Simulation summary

formula; case; functional; remark; E − E_ref (ref.: bulk monoclinic P21/c with isolated H2O at 0 K) [meV per cation]
freestanding ZrO2 membrane with (010) faces and 2 cation layers, derived from the polar oIII polymorph (Pca2_1); c-axis polarization, 2 H2O added to each side of the slab, in-plane cell area 27 Å²; one-shot HSE06 on r2SCAN+rVV10 orbitals and geometries; not checked against measurements; 21.6